First-principles data

Formula; Symmetry; Case; Method; Remark; Result
Al8Mo3; No. 12; Zn dopant on an Al site (site 4 of 4), site fraction 1/24; GGA-PBEsol; -; energy of substitution 0.59 eV
Al4CoTi; No. 38; (010)-oriented surface, 3.9 Å thick layer; GGA-PBEsol; -; DOS near E_F (about ±0.2 eV) 0.736 states/eV per atom
Zn2Ag2Ca; No. 139; neutral vacant Ca site, 25-atom supercell; r²SCAN; -; DOS near E_F (about ±0.4 eV) 0.407 states/eV per atom
Ti3Hf2Ge4; No. 14; (010)-oriented surface, 3.4 Å thick layer; GGA-PBEsol; -; workfunction 4.01 eV
CoY3Te; No. 11; (010)-oriented surface, 9.7 Å thick layer; r²SCAN; doubtful: it includes the strain energy of another functional's geometry; γ_surf 1.14 J/m2
ScBa2O4; No. 139; (100)-oriented surface, 10.3 Å thick layer; WC; -; workfunction 4.07 eV
RbCaCl3; R3c; -; HSE; -; "calculated largest E_g near the Fermi energy 6.646 eV; calculated energy gap between occupied and unoccupied states 6.646 eV"
SrAg2Al5; Immm; neutral Al vacancy (2-fold site), 32-atom cell; GGA-PBEsol; -; DOS near E_F (about ±0.4 eV) 0.308 states/eV per atom